Computed values

Task: estimate the RPBE + transition-state theory with a kT/h prefactor result for O-vacancy defect near the interface of an amorphous Al2O3 film on amorphous InGa3Zn2O8 (0.7 Å into the amorphous Al2O3 from interface 1, total charge 0, reaction: the O vacancy + H2 → 2 H on its cations) (remark: one path at one site in one model; the reactants have a lower arrangement; not checked against measurements).
Answer: lg(k_f/s⁻¹), ZPE-corrected, at 125 °C 8.9 and lg(k_f/s⁻¹), ZPE-corrected, at 400 °C 10.8

Q: What does ωB97M-V//r2SCAN+rVV10 give for the reaction O-H* + Mo(MeCp)(CO)2(NO) → O-Mo(CO)2(NO)* + MeCpH (Mo(MeCp)(CO)2(NO) = dicarbonyl(methylcyclopentadienyl)(nitrosyl)molybdenum) on methylated a-SiO2 (SiOCH model) with 2.8 Si-CH3 and 1.4 OH per nm² (A = 1.45 nm² per cell) (remark: not checked against measurements; one patch of a glass that a learned potential made; the slab may have a lower form)?
A: The ΔE_rxn (separated reactants → adsorbed products) is 0.03 eV, the net reaction energy with reactants and products at infinite separation is 1.25 eV, the energy of the separated products relative to the separated reactants, with surface annealing is 1.07 eV and the desorption energy of the gaseous by-product is 1.22 eV.

Q: What does LAK on r2SCAN geometries give for an O atom (bonded to 3 Ga; 3.83 Å from the defect) at interstitial H (charge +1; as a hydroxyl; nearest metals Ga at 2.5 Å, Ga at 2.6 Å, Ga at 2.9 Å, Ga at 3.0 Å and Ga at 3.3 Å) in amorphous Ga2O3 (remark: such values missed their lab check; a learned potential made the glass)?
A: The electric quadrupole coupling constant C_Q of the O-17 nucleus is 3.95 MHz.

Q: What does RPBE at r2SCAN's lattice give for interstitial H next to interstitial O in zinc-blende SiGe [F-43m] (an ordered alloy, charge -1, Cs symmetry, local vibrational mode: the 3rd highest of 8, shared by the defect's O and H)?
A: The harmonic mode frequency ω (64-site supercell, Brillouin zone sampled at one point) is 853 1/cm.

Task: estimate the B2GP-PLYP-D3(BJ)//ωB97X-D3(BJ) result for the gas-phase dissociation InMe(OMe) → InMe + OCH3 (remark: not checked against measurements).
Answer: ΔE_diss(0 K) 1.85 eV

Task: estimate the PBE0-D3(BJ)//ωB97X-D3(BJ) result for the gas-phase dissociation TaF5(NMe3) → TaF5 + NMe3 (remark: not checked against measurements).
Answer: ΔE_diss(0 K) 1.33 eV

Q: What does r2SCAN with semicore states give for an In atom (bonded to 6 O at 2.11 to 2.39 Å) in a-InGaZnO4 obtained at a quenching rate of 270 K ps⁻¹ (non-defective cell, melt-quench realization 3) (remark: such values missed their lab check, which had only other elements; a learned potential made the glass)?
A: The C_Q (e²qQ/h) of ¹¹⁵In is -251 MHz.

Q: What does DFT (r2SCAN) give for osmium on the iridium sublattice at the γ_us configuration for (111) slip by 1/6[11-2] in cubic Ir [Fm-3m, no. 225]?
A: The Q_Bader(Os), site nearest the fault plane is 0.33 e, the shortest interatomic distance from Os at the site adjacent to the fault plane (closest site) is 2.662 Å, the Q_Bader(Os), far from the fault is 0.34 e, the distance between Os and its closest neighboring atom, far from the fault is 2.704 Å and the relaxation volume far from the fault is -0.2 Å³.

Q: What does PBE0-D3(BJ)/SMD//B3LYP-D4 give for the aqueous cleavage of the Si-Ge bond of SiH2(GeH3)-GeH3 (a cluster model of SiGe) by HF with H3O⁺ (3 further explicit waters, etchant at 1 mol/L, its parts already together, direct path with no adduct) (remark: this method missed its lab check)?
A: The free energy of the pre-reaction complex with respect to the isolated reactants at 25 °C is 24.8 kJ/mol, the Gibbs free energy of the transition state (Si–F formation, Si–Ge cleavage, 3 H transfers) relative to the separated reactants at 25 °C is 129.3 kJ/mol and the Gibbs free energy of the product complex relative to the separated reactants at 25 °C is -17.5 kJ/mol.

Task: estimate the DD-RSH-CAM result for a Zn_{i} center in zinc-blende GaP (remark: a lower state may be missing; the guest may have taken a host atom's site; a further charge may be stable; this method missed its lab check).
Answer: q_min (lowest stable charge state) 0.00 e

Q: What does r2SCAN ΔSCF on r2SCAN+rVV10 geometries give for a Ga atom (bonded to 2 C, and to 2 Ru and Al of the surface) of intact adsorbed GaEt3 on clean RuAl(110) surface (surface coverage 1.00 nm⁻²) (remark: not checked against measurements; partly dissociated, with a bond stretched by over 18%; at best metastable, as a reacted form is lower)?
A: The core-level Ga 2p3/2 binding-energy shift (relative to Ga bonded to 3 C in gaseous GaEt3, after adding the adsorbate-free surface's work function) is -1.87 eV, the initial-state part of the Ga 2p3/2 shift (relative to Ga bonded to 3 C in gaseous GaEt3, after adding the adsorbate-free surface's work function) is 0.81 eV and the final-state (screening) part of the Ga 2p3/2 shift (relative to Ga bonded to 3 C in gaseous GaEt3, after adding the adsorbate-free surface's work function) is -2.68 eV.

Task: estimate the r2SCAN-D4/SMD//B3LYP-D4 result for Si(CH3)3–OSiH3 + H3O⁺(aq) (Si–O acid hydrolysis, low-k OSG cluster model) (reactants plus 3 explicit H2O, etchant conc. 1 M, direct non-adduct route) (remark: this method missed its lab check; probably too high, as the hydronium must stay beside the bond).
Answer: Gibbs free energy barrier at 25 °C (largest rise from the reactants or any preceding minimum) 101.2 kJ/mol and base-10 logarithm of the per-bond Eyring rate in s⁻¹ at 25 °C and an etchant concentration of 1 mol L⁻¹ -4.9

Q: What does ωB97X-D3(BJ) give for the bimolecular gas-phase addition step Si2H6 + RuO4 → RuO2(SiH3O)2?
A: The net charge on the Ru atom in reactant 1 by Hirshfeld partitioning is 1.07 e, the d(Si–Si) of the reacting bond in the second reactant is 2.33 Å, the second-reactant Si–Si Mayer bond order for the bond that reacts is 0.95 and the Hirshfeld atomic charge of Si at the reaction center in reactant 2 is 0.2 e.

Task: estimate the transition-state theory on r2SCAN+rVV10 result for the reaction CoCp(CO)2 → Co(C5H5)(CO)* + CO* (CoCp(CO)2 = dicarbonyl(cyclopentadienyl)cobalt) at a full inhibitor layer of bis(dimethylamino)dimethylsilane (bound by SiMe2(NMe2)2 → SiC6H17N2* + ½ H2; 1.9 per nm²), less one molecule per cell, on pristine Ru(0001) (1.57 nm² slab cell, gas phase at 10 Pa) (remark: not checked against measurements; from a constrained structure, not a true saddle; with estimated vibrations).
Answer: Arrhenius activation energy of the reaction from the adsorbed state at 250 °C 0.17 eV, base-10 logarithm of the Arrhenius A factor for reaction from the adsorbed precursor state in s⁻¹ at 250 °C 13.1, log10 k_fwd (k_fwd in s⁻¹, adsorbed reactant) at 250 °C 11.4, log10 of the reverse rate constant in s⁻¹ at 250 °C 7.9 and log10(forward TOF / s⁻¹) at 250 °C, without the back reaction 4.2

Q: What does DFT (r2SCAN) give for an O vacancy in amorphous In-Ga-Zn oxide (In:Ga:Zn = 3:1:2) (mean over samples) (remark: a learned potential made the glass; not checked against measurements)?
A: The effective long-range hopping barrier with the deepest site as energy zero, charge +2 is 1.39 eV.

Q: What does rev-vdW-DF2 give for an adlayer of atomic Si on Si-terminated HfSi(210) (axes b < c < a) (in-plane cell area 1.07 nm²)?
A: The Φ at 0.9 adsorbates per nm² is 4.52 eV, the average QTAIM (Bader) charge per adsorbate at 0.9 nm⁻² is -0.36 e, the Φ at 15.0 adsorbates per nm² is 4.58 eV, the average QTAIM (Bader) charge per adsorbate at 15.0 nm⁻² is -0.17 e, the Φ at 16.8 adsorbates per nm² is 4.61 eV and the average QTAIM (Bader) charge per adsorbate at 16.8 nm⁻² is -0.14 e.